{"formula": "low-density amorphous InGaZnO₄ (4.75 g/cm³)", "case": "Ga atom (neighbours O at 1.84, 1.84, 1.85 and 1.85 Å; nearest metal Ga at 2.88 Å; 5.58 Å from the defect) at an O vacancy (charge +1; the missing O was bonded to 1 In, 1 Ga and 2 Zn; nearest metals Zn at 2.1 Å, Ga at 2.2 Å, In at 2.4 Å, Zn at 2.9 Å and Zn at 2.9 Å)", "xc": "r²SCAN", "remark": "a learned potential made the glass; this form is never the stable one in HSE06", "s-projected atomic spin population (PAW sphere) [electrons]": 0.004, "atomic p spin population (PAW sphere) [electrons]": 0.004, "d-orbital spin population in the atom's PAW sphere [electrons]": 0.001}